Calculated properties

r2SCAN predicts that the recoil ejection of H from the surface of silicon (110) terminated by hydrogen on each top silicon atom, then given 6.4 more hydrogen atoms per nm² (kick along the outward normal to the H atom, which has 1 H-Si bond to the surface and is outermost, 1.25 nm² cell at 0 K) has a H–Si distance (bond to the surface, before recoil) of 1.49 Å and a Bader partial charge on the recoil hydrogen atom before it is kicked of -0.63 e.